clean (100) surface of VN, recoil ejection of N from the surface, PKA: N with 5 N–V bonds to the surface, depth from topmost atom: 0.09 Å, direction: outward normal, cell: 0.67 nm², temperature: 0 K; r²SCAN; ⟨d(N-V)⟩ to the surface before the kick 2.07 Å; net atomic charge from Bader analysis of the N atom about to be kicked -1.59 e; average QTAIM charge of the V atoms directly bonded to it before the impulse 1.62 e